Y4Ni2Ru2Ga (space group Cm) was studied in optB88-vdW (remark: doubtful: it includes the strain energy of another functional's geometry), where its mixing enthalpy with respect to C2/m Y4Ni4Ga and C2/m Y4Ru4Ga equals -27.30 meV per atom.